DFT results

GdSiO [C2/m]
functional: HISS
largest spin moment on one atom: 6.855 μB

C14H22CuN4 [P-1], under 0.5 GPa
functional: r2SCAN+D3(BJ)
largest spin moment on one atom: 0.614 μB

vanadium(IV) oxybromide [Immm], FM
functional: r2SCAN+D3(BJ)
largest spin moment on one atom: 1.121 μB

hexagonal gadolinium sesquioxide, biaxially strained by +0.5% in the (10-10) plane
functional: HSE06
largest spin moment on one atom: 6.844 μB

CaCoF5 [C2/m]
functional: LDA
largest spin moment on one atom: 2.998 μB

La2FeNiO6 [R-3]
functional: HSE06
largest spin moment on one atom: 2.238 μB

UCuAs2 [P4/nmm], (001)-plane biaxial strain: +1.5%, cell clamped out of plane
functional: HSE06
remark: doubtful: differences from other cells or methods may come from unequal k-meshes, smearings or other settings
largest spin moment on one atom: 2.038 μB

K2Ni2O3 [P43212]
functional: r2SCAN
largest spin moment on one atom: 1.550 μB

VGeO4 [I-4]
functional: optB86b-vdW
largest spin moment on one atom: 0.903 μB

MnPbTeO6 [P312]
functional: PBEsol
remark: not the ground state
largest spin moment on one atom: 2.640 μB
hole mass (harmonic mean over directions): 2.146 m_e

C10H24N2NiO6 [C2], under 2 GPa
functional: r2SCAN+rVV10
largest spin moment on one atom: 1.679 μB

rhenium ditelluride [P-6m2], same cell size and shape as WTe2
functional: rev-vdW-DF2
remark: doubtful
largest spin moment on one atom: 0.659 μB

strontium iron niobate [C2/m]
functional: r2SCAN+rVV10
remark: not the ground state
largest spin moment on one atom: 4.063 μB

Ba3Mn2FeO9 [P3m1], biaxially strained by +1.5% in the (0001) plane
functional: HSE06
largest spin moment on one atom: 3.913 μB

BaVO3 [Pm-3m], +3% uniaxial strain along [111]
functional: WC
remark: doubtful
largest spin moment on one atom: 0.013 μB

MnGe4Te5 [I4]
functional: LDA
remark: not the ground state
largest spin moment on one atom: 3.958 μB